First-principles data

Compound, Symmetry, System, Theory, Result
TaMoS4, P-6m2, -, rev-vdW-DF2, lowest zone-center optical phonon frequency (negative if imaginary) 23.70 cm^-1
niobium phosphide (NbP), P63/mmc, lattice parameters set to VP values, GGA-PBE, density of states within about 0.2 eV of the Fermi energy 0.350 states/eV per atom; mean magnitude of the group velocity on the Fermi surface 4.347 10⁵ m/s
orthorhombic nickel germanide, Pnma, -, r²SCAN, density of states within about 0.4 eV of the Fermi energy 0.286 states/eV per atom
Hf4Sn2SiGeO16, Pmmm, -1% strain applied along the [010] axis, GGA-PBE, electron band mass 0.35 mₑ